DFT results

Compound  System  Method  Remark  Result
CsCl-type RuAl(110) roughened by a two-layer-high mound of about one monolayer of its own atoms  surface cell area 101 Å²  r²SCAN + Boltzmann transport  this method missed its lab check on pure metals  diffuseness 1 - p of electron scattering (share of drift momentum lost, 0 if specular) 0.807; added resistivity times thickness per surface of a thick film (averaged over current directions) 8.80 μΩ cm nm; added resistivity times thickness per surface of a thick film (current along [001]) 4.90 μΩ cm nm; added resistivity times thickness per surface of a thick film (current along [1-10]) 12.70 μΩ cm nm
bcc Mo(110) with one adsorbed Ti atom per cell  112 Å² surface cell  PBEsol + Boltzmann transport  the same calculation in r2SCAN missed its lab check  diffuseness 1 - p of electron scattering (share of drift momentum lost, 0 if specular) 0.435; added resistivity times thickness per surface of a thick film (averaged over current directions) 4.46 μΩ cm nm; added resistivity times thickness per surface of a thick film (current along [001]) 4.99 μΩ cm nm; added resistivity times thickness per surface of a thick film (current along [1-10]) 3.93 μΩ cm nm; diffuse-scattering cross-section per defect 36.7 Å²; rise in resistivity times thickness over the clean surface's, scaled to one defect per nm² 3.77 μΩ cm nm
fcc Cu(110) roughened by 0.25 monolayer of its own atoms on random lattice sites  mean of 2 samples, 108 Å² surface cell  LAK + Boltzmann transport  the same calculation in r2SCAN missed its lab check  diffuseness 1 - p of electron scattering (share of drift momentum lost, 0 if specular) 0.284; added resistivity times thickness per surface of a thick film (averaged over current directions) 3.74 μΩ cm nm; added resistivity times thickness per surface of a thick film (current along [1-10]) 3.16 μΩ cm nm; added resistivity times thickness per surface of a thick film (current along [001]) 4.33 μΩ cm nm
L12 Al3Lu(111) under a thin melt-quenched Al2O3 layer  50×10¹⁴ atoms/cm² in the layer, 2-sample average, 120 Å² lateral cell  r²SCAN + Boltzmann transport  this method missed its lab check on pure metals; a learned potential made the layer  diffuseness 1 - p of electron scattering (share of drift momentum lost, 0 if specular) 0.870; added resistivity times thickness per surface of a thick film 19.11 μΩ cm nm
fcc Rh(111) capped with a thin melt-quenched SiO2 layer  39×10¹⁴ atoms/cm² in the layer, 2-sample average, 100 Å² lateral cell  PBEsol + Boltzmann transport  the same calculation in r2SCAN missed its lab check; a learned potential made the layer  diffuseness 1 - p of electron scattering (share of drift momentum lost, 0 if specular) 0.883; added resistivity times thickness per surface of a thick film 4.61 μΩ cm nm
fcc Ir(110) capped with a thin melt-quenched TiN layer  45×10¹⁴ atoms/cm² in the layer, 2-sample average, 125 Å² lateral cell  r²SCAN + Boltzmann transport  this method missed its lab check; a learned potential made the layer; so thin a layer can crystallize, which makes the result depend on the cell  diffuseness 1 - p of electron scattering (share of drift momentum lost, 0 if specular) 0.658; added resistivity times thickness per surface of a thick film (averaged over current directions) 4.59 μΩ cm nm; added resistivity times thickness per surface of a thick film (current along [1-10]) 3.66 μΩ cm nm; added resistivity times thickness per surface of a thick film (current along [001]) 5.52 μΩ cm nm
CsCl-type RuSi(110) with a flat, clean surface  96 Å² surface cell  PBEsol + Boltzmann transport  the same calculation in r2SCAN missed its lab check on pure metals  diffuseness 1 - p of electron scattering (share of drift momentum lost, 0 if specular) 0.257; added resistivity times thickness per surface of a thick film (averaged over current directions) 7.97 μΩ cm nm; added resistivity times thickness per surface of a thick film (current along [001]) 3.32 μΩ cm nm; added resistivity times thickness per surface of a thick film (current along [1-10]) 12.62 μΩ cm nm; diffuseness 1 - p of electron scattering (share of drift momentum lost, 0 if specular) (before relaxation) 0.338; added resistivity times thickness per surface of a thick film (if it were fully diffuse) 31.03 μΩ cm nm
D022 Al3Ti(112) with one adsorbed H atom per cell  surface cell area 110 Å²  r²SCAN + Boltzmann transport  this method missed its lab check on pure metals  diffuseness 1 - p of electron scattering (share of drift momentum lost, 0 if specular) 0.787; added resistivity times thickness per surface of a thick film (averaged over current directions) 19.87 μΩ cm nm; added resistivity times thickness per surface of a thick film (current along [11-1]) 22.77 μΩ cm nm; added resistivity times thickness per surface of a thick film (current along [1-10]) 16.97 μΩ cm nm; diffuse-scattering cross-section per defect 10.8 Å²; rise in resistivity times thickness over the clean surface's, scaled to one defect per nm² 2.74 μΩ cm nm